DFT results

* AsGa2Al2N5 (space group R3m): r²SCAN ΔE_f -0.6 eV/atom
* V3Mo (space group Fm-3m): RPA@r2SCAN ΔE_f -0.1 eV/atom
* Li3TbBi2 (space group P-3m1): r²SCAN ΔE_f -0.8 eV/atom
* TiVGe2Si2 (space group C2): r²SCAN ΔE_f -0.3 eV/atom
* Y2GeSi2 (space group Immm): PET-MAD-S 1.6 (machine-learned potential) ΔE_f -0.7 eV/atom
* Cs3Rb3H3Br2Cl (space group Cm): AM05 ΔE_f -1.2 eV/atom
* HfTi2N2 (space group Immm): r²SCAN ΔE_f -1.7 eV/atom
* ZrTiTe6 (space group Pm): HSE06 (remark: doubtful: it includes the strain energy of another functional's geometry) ΔE_f -0.7 eV/atom
* SnPbGe2 (space group P3m1): HSE06 ΔE_f 0.2 eV/atom
* HgTa2O6 (space group Imm2): PBEsol ΔE_f -2.3 eV/atom
* Heusler TiPd2Sn: RPA@r2SCAN ΔE_f -0.7 eV/atom
* ScIrZn2 (space group I4/mmm): HSE06 (remark: doubtful: it includes the strain energy of another functional's geometry) ΔE_f -0.6 eV/atom
* ZrNbTiN3 (space group P6322): LDA ΔE_f -1.6 eV/atom
* Ag3TeF (space group R3): PBEsol ΔE_f -0.4 eV/atom
* La2AsS (space group P4/mmm): PBEsol ΔE_f -1.9 eV/atom
* LiIn3As2Te2 (space group P-4m2): r²SCAN ΔE_f -0.6 eV/atom
* HfTiSi2C4 (space group P3m1): vdW-DF-cx ΔE_f -0.1 eV/atom
* Nb4Pt (space group C2/m): r2SCAN+SOC (remark: doubtful: it includes the strain energy of another functional's geometry) ΔE_f -0.3 eV/atom
* InGaPSb (space group P2221): LDA ΔE_f -0.1 eV/atom
* RuRh3 (space group Pmmm): HSE06 (remark: doubtful: it includes the strain energy of another functional's geometry) ΔE_f 0.0 eV/atom
* NiPSe (space group Pmn21): optB86b-vdW (remark: doubtful: it includes the strain energy of another functional's geometry) ΔE_f -0.3 eV/atom
* Y3ScIr4 (space group P4/mmm): PBEsol ΔE_f -0.8 eV/atom
* TaHf2Mo3Al2 (space group C2): rVV10 (remark: doubtful: it includes the strain energy of another functional's geometry) ΔE_f -0.1 eV/atom
* SrSnPbTe3 (space group Imm2): PBEsol ΔE_f -0.8 eV/atom
* ZnRh2 (space group Fd-3m): HSE06 ΔE_f 0.1 eV/atom
* Sb2STeSe (space group P2/m): rVV10 ΔE_f -0.3 eV/atom
* Sn2AlNbO6 (space group Pmm2): HSE06 ΔE_f -2.1 eV/atom
* Mg2LuAg (space group F-43m): MS2 ΔE_f -0.1 eV/atom
* Ti2Nb2Ru (space group R-3m): PBEsol ΔE_f -0.2 eV/atom
* SrN6 (space group Fddd): r²SCAN ΔE_f -0.2 eV/atom; vs lab value: formation enthalpy = 1.7 kcal/mol
* Cu2SnSeTe2 (space group Cmc21): PET-OMat-S (machine-learned potential) ΔE_f -0.2 eV/atom
* TiV2MoSe6 (space group R3): r²SCAN (remark: doubtful) ΔE_f -0.9 eV/atom